Simulation summary

Calculations on a neutral vacant oxygen site (Va_O) (next to 6 Mg) in Mg5ZnO6 (C2/m) (36-atom cell, from the pure elements) with SevenNet-0+D3(BJ) (machine-learned potential) yield an E_f of 7.7 eV.
Calculations on a neutral vacant hafnium site (Va_Hf) in a sheet of hafnium(IV) oxide (36-atom cell, Hf-rich) with PBE yield an E_f of 16.1 eV.
Calculations on a neutral Li vacancy in K4Li2AsP (Amm2) (under -3% of biaxial strain in the (001) plane (on the ordered crystal's own axes), 32-atom cell, from the pure elements) with PBE yield an E_f of 1.6 eV.
With SevenNet-l3i5 (machine-learned potential), we obtain for a neutral vacant oxygen site (Va_O) (next to 4 Mg and 2 Zn) in ordered Mg0.75Zn0.25O (Pm-3m) (32-atom cell, from the pure elements) an E_f of 5.4 eV.
Calculations on a neutral Zr vacancy (6-fold site) in Zr3N4 (I41/amd) (28-atom cell, N-rich) with PET-OMat-S (machine-learned potential) yield an E_f of 7.0 eV.
Calculations on a neutral vacant germanium site (Va_Ge) (site 3 of 3) in SnGe3Si8 (P3m1) (36-atom cell, from the pure elements) with PBEsol (remark: doubtful: it includes the strain energy of another functional's geometry) yield an E_f of 3.3 eV.
Calculations on the neutral arsenic self-interstitial (As_i) in Sb2AsS2 (C2/m) (30-atom cell, from the pure elements) with optB88-vdW (remark: doubtful: it includes the strain energy of another functional's geometry) yield an E_f of 2.5 eV.
Calculations on a neutral selenium-on-sulfur antisite (Se_S) (site 2 of 3) in ordered WS1.5Se0.5 (P-3m1) (36-atom cell, from the pure elements) with PET-OMat-S (machine-learned potential) (remark: doubtful: it includes the strain energy of another functional's geometry) yield an E_f of 0.5 eV.
Calculations on a neutral vacant hafnium site (Va_Hf) in hafnium(IV) chloride (P-1) (30-atom cell, Cl-rich) with LDA (remark: doubtful: it includes the strain energy of another functional's geometry) yield an E_f of 0.1 eV.
Calculations on a neutral Se vacancy (site 3 of 7) in W4SSe7 (Pm) (24-atom cell, from the pure elements) with r²SCAN+rVV10 yield an E_f of 3.2 eV.
Calculations on a neutral vacant antimony site (Va_Sb) (site 2 of 2) in AgAlSb4O12 (P2/m) (36-atom cell, from the pure elements) with PBE (remark: doubtful) yield an E_f of 7.7 eV.
Calculations on a neutral vacant zinc site (Va_Zn) (next to 4 Te) in ordered Hg0.6Zn0.4Se0.2Te0.8 (Cm) (30-atom cell, from the pure elements) with PBE (remark: doubtful: it includes the strain energy of another functional's geometry) yield an E_f of 1.3 eV.